First-principles data

At the PBEsol level, Rb5Cl3Br2 (Immm, #71) (+1% biaxial strain in the (001) plane, other dimensions held) shows a m_e* of 0.40 m_e. At the PBEsol level, Ga2InYO6 (P-3m1, #164) shows a m_e* of 0.29 m_e. At the PBE level, Cu4CdMgSi2Se8 (Pm, #6) (+2% biaxial strain in the (001) plane, other dimensions held) shows a m_e* of 0.10 m_e. At the r2SCAN level, TlAlCdTe4 (I-4, #82) shows a m_e* of 0.37 m_e. At the PBE level, ZnS (P6_3mc, #186) shows a m_e* of 0.18 m_e. In the lab, ZnS (phase not stated) shows an electron mass of 0.28 m_e (300 K). At the PBEsol level, AlGaAs2 (Cm, #8) (-1.6% biaxial strain in the (100) plane) (remark: doubtful) shows a m_e* of 0.11 m_e. At the PBEsol level, wurtzite AlN (P63mc) (-1% biaxial strain in the (10-10) plane) shows a m_e* of 0.30 m_e. At the LDA level, Ge2Y2Te5 (P-3m1) shows a m_e* of 1.04 m_e. At the mBJ level, MgGeO3 (P4mm, #99) shows a m_e* of 0.33 m_e. At the PBE+D3(BJ) level, MoW3Se8 (P-6m2, #187) (+0.5% biaxial strain in the (0001) plane) shows a m_e* of 0.51 m_e. According to MS2, H4MnO2BrCl (Cm) (remark: doubtful) has a m_e* of 2.49 m_e. According to PBE, a 2D sheet of W2SSe3 (+1% uniaxial strain in its plane, at right angles to a shortest lattice vector) has a m_e* of 0.34 m_e. According to PBE+D3(BJ), ScSbSeTe2 (P2_1/m, #11) (-3% biaxial strain in the (001) plane) (remark: doubtful) has a m_e* of 0.67 m_e. According to WC, AlRhLi2O4 (P-3m1, #164) has a m_e* of 0.89 m_e. According to LDA, MoSSe (P-6m2, #187) (remark: doubtful) has a m_e* of 0.61 m_e. According to revTPSS, Zn2MgO3 (R3, #146) (at 10 GPa) has a m_e* of 0.23 m_e. At the PBEsol level, GaAlInScN4 (Imma, #74) (-1.6% biaxial strain in the (010) plane) shows a m_e* of 0.27 m_e. At the PBEsol level, AlGa3Zn2O8 (R-3m, #166) (+1.5% biaxial strain in the (0001) plane) shows a m_e* of 0.25 m_e. At the PBE+D3(BJ) level, AlInO3 (R32, #155) (-1.5% biaxial strain in the (11-20) plane) shows a m_e* of 0.26 m_e. According to PBEsol, SnSiC2 (P6_3mc, #186) (+3% shear strain between [1-100] and [0001]) (remark: doubtful) has a m_e* of 0.31 m_e. At the LDA level, GaP (R-3m, #166) shows a m_e* of 0.26 m_e. As measured, GaP (F-43m) has an electron mass of 0.25 m_e (n-type, cyclotron mass, B along [100], pulsed-field cyclotron resonance). At the GFN1-xTB (tight binding) level, Si2CN4 (Aea2, #41) (+2% biaxial strain in the (001) plane) shows a m_e* of 1.49 m_e. At the r²SCAN+D3(BJ) level, Sc2Cl3Br3 (R3, #146) (remark: doubtful) shows a m_e* of 2.85 m_e. At the PBE level, orthorhombic MgGeN2 (Pna2_1, #33) shows a m_e* of 0.24 m_e.